First-principles data

Task: estimate the hybrid DFT (HSE06) result for an O vacancy with added N near the interface of monoclinic HfO2(001) on amorphous SiO2 (0.2 Å into the monoclinic HfO2 from interface 1) (remark: one site in one model; shallow levels aren't counted; includes a wider rearrangement of the stack).
Answer: preferred charge state with EF at the top of the valence band of monoclinic HfO2 3 e and most stable charge state with the Fermi level at the conduction-band minimum of monoclinic HfO2 -1 e

Task: estimate the CCSD(T)//ωB97X-D3(BJ) result for the reaction MoOF2(g) + e⁻ → MoOF⁺(g) + F(g) + 2e⁻ (remark: not checked against measurements; some of this molecule's thresholds have a large triples correction).
Answer: 0 K thermochemical limit for the reaction 14.04 eV

Q: What does r2SCAN-D4/SMD//B3LYP-D4 give for aq. HO2⁻ oxidation of GeH(SiH3)(OH)-SiH3 (Ge-Si bond, cluster model for SiGe) (3 further explicit waters, etchant at 1 mol/L, multistep oxidation) (remark: this method missed its lab check; ωB97M-V's barriers for Ge and SiGe are far above those from measured etch rates)?
A: The Δ‡G at 25 °C (greatest increase from the reactants or any preceding local minimum) is 21.8 kJ/mol and the log10 of the reaction rate per bond in 1/s from the Eyring equation at 25 °C with 1 M etchant is 9.0.

Task: estimate the LDA on r2SCAN+rVV10 geometries result for N-doped 180° (010) domain wall (N on the O site) in the polar orthorhombic Pca2_1 phase of HfO2 (with the tetragonal pattern kept and the polar layers in register, charge -1, defect at (0.25, 0.75, 0.25) of the non-polar parent's cell, 3-fold O site, one defect per 106 Å² of wall) (remark: not checked against measurements; uncorrected for its images' field, which can attract the wall).
Answer: E_bind (defect–wall, positive when attractive) 0.148 eV and magnitude of ΔE between the domains on either side of the wall 0.003 eV

Q: What does r2SCAN+rVV10 give for a surface O atom (bonded to H and Al; accepting an H bond from O, donating an H bond to Cl; level with the adsorbate-free surface's top heavy atom) beside intact adsorbed HfCl4 on AlN(0001), with OH on three in four of the top Al atoms and H2O on the rest (coverage 1.00 per nm²) (remark: the slab has an unscreened polarization field; the surface is metastable, as it has a lower form; at best metastable, as a reacted form is lower; a bond of the surface opens)?
A: The length of the O–H bond is 0.97 Å, the length of the O–Al bond is 1.75 Å, the hydrogen-bond distance to the H of the donor O–H group is 1.51 Å and the H···acceptor distance of the hydrogen bond donated to Cl is 2.32 Å.

Task: estimate the HSE06 on r2SCAN geometries result for an O atom (neighbours In at 2.11 Å (which has 5 O), In at 2.17 Å (5 O), In at 2.20 Å (5 O); 2.7 Å from the defect) at interstitial H (charge -1; as H on metal; nearest metals Zn at 1.7 Å, In at 2.0 Å, In at 2.8 Å, In at 3.0 Å and Zn at 3.1 Å) in amorphous In-Ga-Zn oxide (In:Ga:Zn = 5:1:6) (remark: such values missed their lab check; a learned potential made the glass; usually not the lowest form at this charge).
Answer: ¹⁷O NMR quadrupolar coupling parameter C_Q 3.45 MHz and EFG asymmetry parameter η 0.66

Task: estimate the r2SCAN+rVV10 result for the reaction GeH3* → GeH* + H2(g) (elimination from an adsorbed fragment; the group's H leaves with one of its own H atoms) at two bonded surface atoms (Ge-GeH3 and Ge-H) on otherwise H-covered Si(110) (1.25 nm² cell) (remark: the saddle covers only part of the step; the surface rearranged as it relaxed).
Answer: zero-point energy correction to the activation energy -0.12 eV

Q: What does DFT (r2SCAN) give for a Ga atom (bonded to 4 O; 3.32 Å from the defect) at an O vacancy holding two H (charge 0; as two H on metals; the missing O was bonded to 2 In and 1 Zn; nearest metals In at 2.0 Å, In at 2.4 Å, Zn at 3.2 Å, Ga at 3.3 Å and Ga at 3.6 Å) in amorphous InGaZnO4 (remark: not checked against measurements; a learned potential made the glass; with the core hole its sign may differ)?
A: The initial-state contribution to the Ga 1s binding energy shift from the average over Ga atoms in the defect-free film is -0.33 eV and the initial-state Ga 1s core-level binding energy shift relative to the same atom in the defect-free structure is -0.06 eV.

Q: What does TASK on r2SCAN+rVV10 geometries give for the Pt(001)/P4mm-PbTiO3(001)/Pt(001) junction in short circuit (17 cation planes thick, ending in TiO2, fcc Pt strained to fit the film, abrupt single-domain model, with Zr in place of all the outermost cations at its top interface) (remark: not checked against measurements; a band edge is near the Fermi level in r2SCAN+rVV10, so carriers may spill into the film; such voltages were far off in lab checks, mostly with the wrong sign)?
A: The V_built-in (top-electrode minus bottom-electrode electron barrier, zero electric displacement) is 0.34 V.

Task: estimate the binary-encounter-Bethe (BEB) theory on Hartree-Fock orbitals with an ωB97M-V threshold result for gaseous ZnCl2(OH2) (name: aquadichlorozinc) (remark: not checked against measurements).
Answer: electron-impact ionisation rate coefficient for Maxwellian electrons at kT = 2 eV 2.3e-16 m³/s, electron-impact ionisation rate coefficient for Maxwellian electrons at kT = 3 eV 2.1e-15 m³/s, electron-impact ionisation rate coefficient for Maxwellian electrons at kT = 5 eV 1.5e-14 m³/s and electron-impact ionisation rate coefficient for Maxwellian electrons at kT = 10 eV 7.7e-14 m³/s

Task: estimate the PBEsol ΔSCF on HSE06 geometries result for a Hf atom (bonded to 6 O at 2.04 to 2.33 Å; 1.9 Å from the defect's centre; 0.4 Å into the amorphous HfO2 from the interface) at an O vacancy with added 2 H (charge +4; 0.3 Å into the amorphous In2O3 from the interface) in a stack of non-crystalline HfO2 layer over a non-crystalline In2O3 underlayer (remark: atoms' shifts narrowly missed their lab check; one small model of the interface; includes a wider rearrangement of the stack; atoms move off their sites; the passivant doesn't stay bonded at the defect; the frozen core made Hf's shifts 21% too large in test molecules).
Answer: Hf 4f BE shift vs. the same atom without the defect 0.43 eV, Hf 4f initial-state shift referenced to the same atom without the defect 0.41 eV and final-state relaxation contribution to the Hf 4f BE shift vs. the same atom with no defect 0.02 eV

Task: estimate the HSE06 on r2SCAN+rVV10 geometries result for the 180° wall between polar domains on the (11-20) plane of wurtzite ZnSe (the armchair inversion boundary, at +3% biaxial strain across the polar axis) (remark: not checked against measurements).
Answer: domain wall energy density 109.2 mJ/m² and Ea for one-step motion of the whole domain wall, per unit area 104.7 mJ/m²